Computed values

formula & symmetry & method & result \\
\hline
SnGe$_{3}$Si$_{10}$ & R3m & PET-MAD-S 1.6 (machine-learned potential) & shear modulus (VRH average) 47.70 GPa; aggregate Young's modulus Y (VRH) 119.1 GPa; elastic stiffness coefficient c$_{11}$ 148.6 GPa; elastic stiffness coefficient c$_{12}$ 47.81 GPa; elastic stiffness coefficient c$_{13}$ 38.58 GPa; elastic stiffness coefficient c$_{33}$ 164.5 GPa \\
Cs$_{2}$Au$_{2}$SeS$_{5}$ & C2 & GGA-PBEsol & calculated lowest direct bandgap 1.766 eV \\